DFT results

When V3Co20B6 (space group Fm-3m) (compare: mixture) is calculated with BEEF-vdW, the DFT formation energy E_form (BEEF-vdW) is -0.220 eV per atom, the standard deviation σ_BEEF of the formation energy E_f is 0.049 eV per atom, the spread in the energy relative to the mixture of competing phases is 38 meV/atom and the fraction of the ensemble in which it is lower in energy than the mixture of competing phases is 28 %. We ran BEEF-vdW on Cs₁₂K₃Au₄ (space group #229) (compare: elements) and found that its DFT formation energy E_form (BEEF-vdW) is -0.199 eV per atom and its standard deviation σ_BEEF of the formation energy E_f is 0.096 eV per atom.